First-principles data

We ran HSE06 hybrid DFT on BeZnGe2N4 (space group I-4) and found that its theoretical energy band gap is 3.8 eV.
We ran PBEsol+D3 on ICl3 (space group P-1) and found that its minimum optical phonon frequency ω_min at the Γ point (imaginary modes negative) is 59.56 cm⁻¹.